near-interfacial oxygen vacancy in the Si₄O₅N₂/Si(001) system, within a-Si₄O₅N₂, 2.7 Å beyond interface 2, first shell of 2 Si by HISS (remark: one site in one model; shallow levels aren't counted) -> stable defect charge state q from VBM to CBM of Si 0.00 e
N dangling bond (backed by two Si) with Se in place of the N near the interface of nitrided SiO2 on Si(001), 2.0 Å from interface 2 on the amorphous SiO₂ side by r2SCAN (remark: one site in one model; shallow levels aren't counted) -> stable defect charge state q from VBM to CBM of Si 0.00 e
a Si dangling bond (backed by two Si and one O) with added H near the interface of HfO2/nitrided SiO2 on Si(001), 0.4 Å into the Si from interface 4, the lower (001) face of Si against SiO2 by r2SCAN (remark: one site in one model; shallow levels aren't counted; a lower structure may be missing) -> stable defect charge state q from VBM to CBM of Si 0.00 e